First-principles data

| Formula | Symmetry | System | Functional | Remark | Line resistivity at 295 K (5 nm CD, aspect ratio 1) [uOhm cm] | Line resistivity at 295 K (10 nm CD, aspect ratio 1) [uOhm cm] | Line resistivity at 295 K (20 nm CD, aspect ratio 1) [uOhm cm] |
|---|---|---|---|---|---|---|---|
| rock-salt NbC | Fm-3m | (111) top surface, current in that plane and perpendicular to [10-1], single crystal with fully diffuse surfaces | r2SCAN + a Boltzmann size-effect model | not checked against measurements; its bulk resistivity comes from a calculation that missed its lab check | 38.9 | 31.2 | 27.7 |